First-principles data

Task: estimate the HSE06//r2SCAN+rVV10 result for initially bare bixbyite Y2O3(111), after adsorbing 9.3 HCl per nm² (1.94 nm² cell) (remark: a rebuilt layer, which a real surface needn't reach).
Answer: lowest empty level of the top half of the slab, measured from vacuum -2.32 eV